Calculations on an O atom (bonded to 1 In, 1 Ga and 1 Zn; 2.89 Å from the defect) at an O vacancy holding two H (charge 0; as two H on metals; the missing O was bonded to 2 Ga and 2 Zn; nearest metals Ga at 1.8 Å, Zn at 2.1 Å, Ga at 2.7 Å, Zn at 2.7 Å and Zn at 3.6 Å) in low-density a-InGaZnO4 (ρ = 5.24 g/cm³) with r²SCAN (remark: not checked against measurements; a learned potential made the glass; includes a lasting rearrangement of the glass; with the core hole its sign may differ) yield an initial-state O 1s core-level binding energy shift relative to the O average in the defect-free film of -0.43 eV and an initial-state chemical shift of the O 1s XPS binding energy from the same atom's defect-free value of -0.14 eV.

With RPBE//r²SCAN+rVV10, we obtain for the etch step *AgBr + *Br → AgBr2(g) (the Ag is an adatom, and takes Br from the terrace) on Ag(111) + 0.9 Br nm⁻² (terrace) (1.15 nm² cell) (remark: not checked against measurements; the open-shell product is less sure) a reaction energy including product desorption of 1.80 eV, a product desorption energy of 1.78 eV and a desorption energy of the gas-phase product from its most stable adsorbed configuration found of 1.98 eV.

Calculations on HCl adsorbed on the clean, buckled-dimer Si(100)-p(2×2) surface (coverage 0.85 per nm², reacted: split into Cl (on Si) and H (on Si), 1 Cl-H bond opened) with r²SCAN+rVV10 (remark: this method missed its lab check; other products may be lower) yield a reactive adsorption energy relative to the gas-phase molecule (negative = exothermic) of -2.93 eV.

With detailed balance with unit sticking on rev-vdW-DF2, we obtain for BH3/Ru(10-11) (remark: this method missed its lab check on binding energies) a log10 of the rate constant for desorption in s⁻¹ at 200 °C of -15.3, a log10 of the rate constant for desorption in s⁻¹ at 300 °C of -9.7 and a log10 of the rate constant for desorption in s⁻¹ at 400 °C of -5.8.

With r²SCAN, we obtain for wurtzite AlN with Sb on 33.3% of the cation sites (stress-free, one quasi-random Al32Sb16N48 cell) (remark: the same calculation in r2SCAN+rVV10 missed its lab check; the gap is narrow, which makes responses unsure; linear only in small fields; functionals disagree widely) a piezoelectric coupling coefficient k_t^2 of 0.7 %.

With GGA-PBEsol, we obtain for the band of the bend of GeH bonded to three Ge (18 modes per cell) on Ge(111), with one H on each top Ge atom (1.2 nm² cell) (remark: not checked against measurements) a per-cell infrared absorption intensity for light polarized normal to the surface of 0.0 km/mol.

Calculations on the transition state for C diffusion into Ir(100) (1.7 C atoms/nm², between its most stable site on the surface and that up to 2.15 Å deep) with rev-vdW-DF2 (remark: the real surface reconstructs, unlike this one) yield a largest atomic displacement in the host lattice of 1.13 Å and a lattice distortion energy of the host of 2.17 eV.

With LAK on r²SCAN geometries, we obtain for Zn-site-doped ZnO (P63mc, [La]/([La]+[Zn]) = 6.25%, N_La = 2.6×10²¹ cm⁻³) (periodic array of neutral dopants, at the undoped r2SCAN lattice, no spin-orbit coupling) (remark: the same calculation in HSE06 missed its lab check) a calculated band-gap change ΔE_g for jellium electron doping of the pure host to the same carrier concentration of -0.026 eV, a blue shift of the absorption edge of the undoped host at the same electron concentration in jellium of 1.948 eV, an optical effective mass for the same electron doping modelled by a uniform neutralising background instead of dopants of 0.579 m_e and an unscreened plasma energy ħω_p of the undoped host at the same electron density in jellium of 2.51 eV.

Calculations on Sn at the coincidence interface of Cu(111) with O-terminated α-quartz SiO2(0001) (one solute atom per 0.66 nm², matched at 4:1 surface cells, rotated by 0°, SiO2 strained by 2.8% and 2.8%) with GGA-PBEsol (remark: not checked against measurements; an idealized interface, with no sites tried inside the SiO2) yield an E_seg,min (from a bulk Cu substitutional site, negative if bound) of -0.58 eV.

With r²SCAN+rVV10, we obtain for a surface O atom (bonded to H and Si, and to Hf of the adsorbate; level with the adsorbate-free surface's top heavy atom) beside the adsorbed product of the step Hf-O-H* + AlMe3 → Hf-O-AlMe2* + CH4 (earlier: HfCl4 binds at O-H and loses Cl as HCl, then H2O replaces the grafted group's Cl with OH, releasing HCl (three times)) on α-cristobalite SiO2 (101) with silanol number α_OH = 4.9 nm⁻² (single silanols) (coverage 0.61 per nm²) (remark: the product may have lower forms) a length of the O–H bond of 0.97 Å, a length of the O–Si bond of 1.68 Å and a d(O–Hf_ads) of 2.25 Å.

Calculations on the reaction Ni(iPr-dad)2(g) + 2 SiH4(g) → NiSi2(s) + 4 CH3C(CH2)NH2(g) + 2 C2H4(g) + 2 H2(g) (iPr-dad: 1,4-diisopropyl-1,4-diazabutadiene) with ωB97M(2) with measured sublimation enthalpies and rev-vdW-DF2's formation energy of the solid (remark: the same calculation in ωB97M-V missed its lab check) yield a heat of reaction at 298 K (ΔH) of 0.37 eV.

With ωB97M-V//PBE0-D3(BJ), we obtain for the gas-phase reaction BH2N(C(CH3)(NCH(CH3)2))(CH(CH3)2) → BH2N(C(CH3)(NCHCH3))(CH(CH3)2) + CH3 (remark: not checked against measurements) a ΔH_298K of reaction of 324.5 kJ mol⁻¹.

With rev-vdW-DF2//r²SCAN+rVV10, we obtain for the reaction N-H* + Ru(tmm)(CO)3 → N-Ru(CO)3(tmm·H)* (Ru(tmm)(CO)3 = tricarbonyl(trimethylenemethane)ruthenium) at a full inhibitor layer of dichlorodimethylsilane (bound by SiMe2Cl2 + H* → SiC2H6Cl* + HCl; 2.6 per nm²), less one molecule per cell, on a-Si3N4 slab terminated by NH2 (4.3 nm⁻²) and NH (4.3 nm⁻²) (1.16 nm² cell) (remark: not checked against measurements; its edge-sharing tetrahedra may be unusually reactive; one patch of a glass that a learned potential made; the slab has a lower form) an energy of the adsorbed products relative to the separated reactants of 0.20 eV.

Calculations on pseudomorphic Pd on Au(110) with RPBE (remark: the same calculation in r2SCAN+rVV10 missed its lab check on wetting; this method wrongly makes the bulk metal magnetic) yield an energy per atom to add ML 1, referenced to strain-free bulk metal (negative if wetting) of 0.15 eV, a ΔE_f (ML 2) per atom vs. unstrained bulk metal of 0.24 eV, a ΔE_f (ML 3) per atom vs. unstrained bulk metal of 0.03 eV and a γ(1 ML/substrate) − γ(bare substrate), with μ_metal = E_bulk of 0.19 J/m^2.

Calculations on As_N at the 180° domain wall parallel to (21-30) in hexagonal wurtzite GaN (an IDB* with a kink every 2½ cells, whose step moves those kinks, charge 0, one defect per 87 Å² of wall) with LDA on r²SCAN+rVV10 geometries (remark: not checked against measurements) yield an easier-direction activation barrier for a domain-wall step across the defect of 0.889 eV, an E_b (wall step through the defect, harder direction) of 0.899 eV, a maximum cumulative energy rise as the domain wall passes the defect, easier direction of 1.266 eV, an E_a for domain-wall motion past the defect (overall, hard direction) of 1.302 eV and a clean-wall barrier for an equal wall area of 1.146 eV.

Calculations on an adlayer of atomic I on Al-terminated NiAl(100) (1.0 nm² cell) with rev-vdW-DF2 yield a surface work function at 1.0 adsorbates/nm² of 4.25 eV, a Bader net charge per adsorbed species (mean) at 1.0/nm² of -0.73 e, a surface work function at 2.0 adsorbates/nm² of 4.26 eV, a Bader net charge per adsorbed species (mean) at 2.0/nm² of -0.73 e, a surface work function at 3.0 adsorbates/nm² of 4.31 eV and a Bader net charge per adsorbed species (mean) at 3.0/nm² of -0.72 e.